r2SCAN+U run on Cr(SO4)F (#15) finished: dE_g/dP = 37.0 meV/GPa, theoretical V(dE_g/dV) = -2.26 eV, theoretical hydrostatic deformation potential of the lowest direct gap (dE/d ln V) = -3.57 eV, d ln M/d ln V = 0.04, hydrostatic bulk modulus = 61.0 GPa
DFT (r2SCAN) run on VW2Mo2 (R-3m) finished: bulk modulus B_0 = 277 GPa
hybrid DFT (HSE06) run on SrAuSbTe3 (P21/m) finished: theoretical band gap E_g = 0.85 eV
r2SCAN+rVV10 shifted to the HSE06 gap run on Ba3GeAs4 (Pnma) finished: theoretical absorption threshold measured from the band-gap energy = 0.04 eV, direct absorption edge (α = 10 μm⁻¹) = 1.35 eV, optical absorption coefficient for vertical transitions at a wavelength of 589 nm = 31 per μm, ideal solar cell efficiency for a 0.5 μm thick absorber with direct absorption only = 31.7 %